Computed values

r2SCAN predicts that Rh2Ti6N (P21/c) has a Ti 3d orbital occupancy per atom of 2.8, a mean energy of the filled titanium 3d states measured from the Fermi level of -1.83 eV, a Rh 4d orbital occupancy per atom of 8.2, a mean energy of the filled rhodium 4d states measured from the Fermi level of -3.13 eV, a N 2p orbital occupancy per atom of 4.2 and a mean energy of the filled nitrogen 2p states measured from the Fermi level of -5.71 eV.
r2SCAN gives Mn5SiC (Cmcm) a d ln M/d ln V of 1.45 and a bulk modulus of 132 GPa.
r2SCAN gives RbCaPO4 (P21/m) a Bader volume averaged over Rb sites of 26.5 Å³, a Bader volume averaged over Ca sites of 12.1 Å³, a Bader volume averaged over P sites of 2.8 Å³ and a Bader volume averaged over O sites of 17.2 Å³.
r2SCAN gives Sc6AlAs2Se3 (C2/m) a real permittivity ε′ at 633 nm of 1.8 and an imaginary relative permittivity (2nk) at 633 nm of 10.
r2SCAN gives Zn3ZrHf (Cmcm) (remark: metallic, and in good metals electrons carry most of the heat) a Pugh's ratio B/G of 1.64, a speed of sound (longitudinal) of 4.92 km/s, a vt of 2.85 km/s, a Debye sound velocity vD of 3.17 km/s, a TD of 363 K and a κL,min of 0.88 W/(m·K).
r2SCAN gives Pd4MoNb (Pmmm) an unscreened intraband plasma energy of 5.59 eV, a minimum Drude plasma frequency over polarization directions of 3.96 eV, an energy of the lowest plasmon mode of 10.54 eV, a fraction of incident sunlight absorbed by an opaque specimen of 37 %, a visible transmittance T_vis at a film thickness of 10 nm of 17 % and a hyperbolic bandwidth of 0.00 eV.
r2SCAN predicts that Zn7Au12Cu (R-3) has a ρλ along the worst axis of 18.2 ×10⁻¹⁶ Ω m².
r2SCAN predicts that In3Mg2Sr2 (Cmcm) has a lightness in the CIE L*a*b* color space of 83, an a* of -4, a CIE 1976 b* coordinate of 3 and a CIELAB chroma C* of 5.